Computed values

1. ordered Ba0.5Sr0.25Ca0.25Se (P2/m, No. 10), (111) surface, outermost layer Ba2SrCaSe4, subsurface Ba2SrCaSe4: r2SCAN+rVV10 surface energy γ 0.47 J m⁻²
2. CoMnV4O12 (P1, No. 1), (011) surface, outermost layer 4 O, subsurface 2 V and 2 O, from the bulk band edges: r2SCAN+U VBM depth below vacuum 7.93 eV
3. IrAu4Zn5 (P4/mmm, No. 123), (101) surface, outermost layer AuZn, subsurface AuZn and IrZn: r²SCAN perpendicular relaxation of the outermost gold atoms away from the slab's central plane -0.28 Å, perpendicular relaxation of the outermost zinc atoms away from the slab's central plane 0.43 Å
4. IrCuZn2 (P4/mmm, No. 123), (100) surface, outermost layer half a layer of CuZn, subsurface IrZn: r²SCAN perpendicular relaxation of the outermost copper atoms away from the slab's central plane -0.23 Å, perpendicular relaxation of the outermost zinc atoms away from the slab's central plane -0.10 Å